DFT results

amorphous InGaO_x (In/Ga = 1/1), O atom (neighbours Ga at 1.80 Å (which has 4 O), In at 2.05 Å (5 O), In at 2.21 Å (6 O)), defect-free, quenched sample 8 by r²SCAN (remark: not checked against measurements; a learned potential made the glass) => O 1s binding energy shift without final-state effects, relative to the O average in the defect-free film -0.10 eV
gas-phase abstraction Ru(cod)(CO)3 + H → Ru(cyclo[CH2CH2CHCHCH2CHCHCH])(CO)3 + H2, cod: 1,5-cyclooctadiene by r²SCAN-D4//ωB97X-D3(BJ) (remark: the same calculation in ωB97M-V missed its lab check on activation energies) => enthalpy of the doublet transition state relative to the separated reactants at 298 K -19.5 kJ mol⁻¹
V_O + H near the Al2SiO5/GaN(0001) interface, 1.1 Å into the amorphous Al2SiO5 from interface 2, the N face, (000-1), of GaN against Al2SiO5 by HISS (remark: one site in one model; not checked against measurements) => binding energy Eb referenced to an isolated H atom, positive for a bound state, with the defect charge unchanged at +1 3.77 eV, energy released on binding a free H atom with the Fermi level at the bottom of the GaN conduction band 1.91 eV
entrance-channel complex of the protolysis ZrF4(g) + CH3CH(CH3)OH(g) → Zr(CH3CH(CH3)O)F3(g) + HF(g), singlet by r²SCAN-D4//ωB97X-D3(BJ) (remark: not checked against measurements) => enthalpy at 298 K with respect to the infinitely separated reactants -86.9 kJ mol⁻¹
(0001) surface of β-Si3N4 with 6.0 NH2 nm⁻² and 6.0 NH nm⁻², etch step (*N)2Si(OH)2 + H3PO4(g) → (*N)Si(OH)2(OPO(OH)2)···*NH (H3PO4 adding across the Si-N back bond; once the site has reacted with 1 H2O; the site also has a dative bond to *NH2), 1.50 nm² cell by r²SCAN+rVV10 => bond distance of the new Si–O bond in the final state 1.91 Å, bond distance of the new N–H bond in the final state 1.04 Å
reaction IrCp(CO)2* + O* → Ir(cyclo[CCHCHCHCH])(CO)2* + OH* on Ir(211) precovered with 7.7 O per nm², 1.82 nm² cell by harmonic transition-state theory on optB88-vdW//rev-vdW-DF2 (remark: the same calculation in rev-vdW-DF2 missed its lab check on clean surfaces' barriers; an adsorbed state may be short-lived; may be too fast, as any rise to the separated fragments isn't counted) => 200 °C forward rate constant per site at unit coverages, log10(k/s⁻¹) 1.7, 300 °C forward rate constant per site at unit coverages, log10(k/s⁻¹) 3.7, 400 °C forward rate constant per site at unit coverages, log10(k/s⁻¹) 5.2
MFM capacitor at V = 0 (film: Pca21 ZrO2 (001), both electrodes: TiN (111) with Ti termination), 8 cation planes thick, rock-salt TiN strained to fit the film, abrupt single-domain model, polarization counted from cubic fluorite, with 1 O removed for each outermost cation at its top interface, polarized toward the top interface by RPBE on r²SCAN+rVV10 geometries (remark: not checked against measurements; the film became distorted at an interface; includes any change in the interface's reconstruction) => uncorrected oxygen removal energy at the stoichiometric interface with respect to O2 at 0 K 4.61 eV per O removed
4H-carborundum (P6_3mc), rhenium atom occupying a carbon lattice site (Re_C), 4H polytype, quasi-cubic (k) C site, charge +1, 2 unpaired electrons, Re relaxed off the site, no free-carrier scattering, 1e20 defects/cm³, 300 K, relaxation-time approximation by PBEsol (partly with r²SCAN force constants) + T-matrix and Boltzmann transport (remark: the same calculation in r2SCAN missed its lab check on dopants that give free carriers; the defect's scattering is probably a little low; leaves out scattering by the defect's spin or reorientation; from a small supercell, whose images affect the defect strongly) => upper cutoff frequency for 50% of the cumulative phonon thermal conductivity 2.6 THz, Λph at 50% cumulative κph 160 nm
third saddle point along the reaction path for In–As bond rupture by HF in water-solvated In(OH)2(H2O)-AsH2 (cluster model for InAs), 3 further explicit waters, etchant at 1 mol/L, a path on which the metal first binds the new group; at this point: In-As breaks by B3LYP-D4/C-PCM => modulus of the imaginary frequency ωi 40 cm⁻¹
the transition state of the gas-phase protolysis Sn(CH3)3(NH2) + NH3 → Sn(CH3)2(NH2)2 + CH4, singlet path by ωB97X-D3(BJ) => breaking tin–carbon bond distance 2.63 Å, Mayer bond order (MBO) of the Sn–C bond being broken 0.47, breaking hydrogen–nitrogen bond distance 1.19 Å, Mayer bond order (MBO) of the H–N bond being broken 0.55, length of the forming Sn–N bond 2.19 Å, Sn–N Mayer bond order (forming bond) 0.52
fluorinated wurtzite ZnO(10-10), with 11.9 F per nm², etch step *ZnF + *O + HF(g) + H2O(g) → *ZnF-F + *O-H + H2O(g), where F is shared with Zn and Zn (HF splitting its H-F bond over ZnF and O, with H2O as the proton's relay), at a site with one Zn that starts bonded to O at 1.88, O at 1.93, O at 1.99 and F at 2.05 Å, 1.34 nm² cell by r²SCAN+rVV10 (remark: the surface is metastable, as it has a lower form) => change in zero-point energy on co-adsorption of the two molecules before they react 0.18 eV, ZPE contribution to the overall reaction energy (reactants and products both separated) 0.12 eV
amorphous In-Ga-Zn oxide (In:Ga:Zn = 3:1:1), In atom (bonded to 5 O; 3.67 Å from the defect) at an O vacancy with one H 2.8 Å away (charge -1; as H on metal; the missing O was bonded to 3 In; the metals nearest to the vacant site are In at 1.6 Å, In at 1.8 Å, In at 2.3 Å, In at 3.2 Å and Ga at 3.6 Å) by HSE06 on r²SCAN geometries (remark: such values missed their lab check, which had only other elements; a learned potential made the glass; it may ionize in a larger cell; metals trap two of the electrons, and in HSE06 such forms are almost never as stable as charge +1) => ¹¹⁵In NQCC (C_Q) 313 MHz
TiSi2 (Cmcm), Mo on Ti's site by PBEsol on r²SCAN geometries (remark: not checked against measurements) => defect formation energy of dissolved Mo, chemical potentials fixed by bulk Mo and bulk Ti 1.29 eV
hafnium zirconate (Pc), tantalum atom occupying a hafnium lattice site next to a lanthanum atom occupying a hafnium lattice site (Ta_Hf–La_Hf), polar orthorhombic phase, Hf and Zr in alternate (001) planes, charge +1, spin 1/2, about C1 symmetry, nucleus: Zr with 7 O at 2.01 to 2.33 Å, 2.1 Å from the atom with the most spin by r²SCAN on HSE06 geometries (remark: a lower, rearranged state exists; the isotropic part lacks core polarization; in a test radical the isotropic part was over 25% off the all-electron value) => ⁹¹Zr dipolar hyperfine term T (A∥ = a_iso + 2T) 0.80 MHz
elementary step SiH3Cl* → SiH3* + Cl* on NiSi(111) (Ni/Si termination, CO precoverage 8.6 nm⁻²), 1.16 nm² cell by rev-vdW-DF2 (remark: this method missed its lab check on clean surfaces' barriers; the surface itself rearranges; the layer rearranges into a higher form than its reference, and a lower one may exist; the barrier may be too high, as the path starts above the reactants' lowest state) => activation energy of the reverse reaction from the separately adsorbed products 2.46 eV
bulk AlAs (F-43m) in which 3.12% of the arsenic sites are occupied by selenium (impurity density 6.8×10²⁰ cm⁻³), periodic array of neutral dopants, at the undoped r2SCAN lattice, no spin-orbit coupling by HSE06 on r²SCAN geometries (remark: not checked against measurements) => number of free electrons per dopant atom 1, theoretical intrinsic band gap of the host material 2.086 eV
diamond-cubic Ge (Fd-3m), B on Ge's site next to Sb on Ge's site, at the measured lattice, charge 0, atom: B with 3 Ge at 2.14 Å and 1 Sb at 2.33 Å, part of the defect by HSE06 ΔSCF on r²SCAN geometries (remark: such values missed their lab check, which had only other elements; one k-point can split like atoms by about 0.3 eV) => B 1s BE shift referenced to the boron-on-germanium defect with charge -1 0.46 eV
atomic O adsorbed on Al-terminated Ni2Al3(10-11) by optB88-vdW//rev-vdW-DF2 (remark: the same calculation in rev-vdW-DF2 missed its lab check) => ΔEf [H2O(g)/H2(g) reference] -2.34 eV
(100)-oriented MgO with a clean surface, ligand transfer O* + CH3COCl → O-CO(CH3)* + Cl*, which hands Cl to a top Mg atom (originally bonded to 5 O), 1.41 nm² cell by transition-state theory on HSE06-D3(BJ)//r²SCAN+rVV10 (remark: not checked against measurements) => log10(rate/s⁻¹) per free site, from the gas at 1 Torr and 150 °C 4.7, log10(rate/s⁻¹) per free site, from the gas at 1 Torr and 250 °C 3.9, log10(rate/s⁻¹) per free site, from the gas at 1 Torr and 350 °C 3.4, log10 k_ads→TS (s⁻¹) at 150 °C, adsorbed state as reactant 9.5, log10 k_ads→TS (s⁻¹) at 250 °C, adsorbed state as reactant 10.0, log10 k_ads→TS (s⁻¹) at 350 °C, adsorbed state as reactant 10.3
gallium monoarsenide, fluorine atom occupying an arsenic lattice site (F_As), net spin 0 μB at charge +2 and 1 μB at charge +1 by r²SCAN (remark: one charge is never the lowest (negative U); such energies were too low in their lab check) => vertical PL energy, conduction band electron captured by the defect at q = +2 0.13 eV, vertical electron photoionization energy of the defect in charge state +1 0.95 eV, vertical valence-band-to-defect transition energy, initial charge +2 0.83 eV
TaAl3 (I4/mmm), D022 structure, in uniaxial strain normal to (110), lateral lattice held by r²SCAN => minimum phonon frequency over q-points commensurate with a small supercell at a tensile strain of 18% (excluding acoustic modes at Γ, imaginary given as negative) 1.65 THz
Mo_Al near the amorphous Al2O3/MoS2 monolayer heterointerface, 2.0 Å into the amorphous Al2O3 from interface 1, at a site bonded to 4 O by TASK (remark: one site in one model; one charge is only metastable; includes a wider rearrangement of the stack; the defect moves or rebonds away from this site; not converged with the cell's size; the same calculation in HSE06 missed its lab check) => (+2/+1) charge transition level above the VBM of monolayer MoS2 1.97 eV
gas-phase conversion of SiHF2CH3 to SiHF3 via protonolysis by HF with release of CH4 by ωB97X-D3(BJ) => ΔS‡(298 K, 1 bar) relative to separated reactants on the singlet surface -148.4 J/(mol K), ZPE correction to the singlet barrier height measured from the isolated reactants 0.8 kJ mol⁻¹
surface-bound O atom on a slab of Ti5Si3(0001) with Si and Ti in the top layer, 2.1 O atoms/nm², most stable site by rev-vdW-DF2 => maximum host-atom displacement Δr_max 0.19 Å, host deformation energy 0.35 eV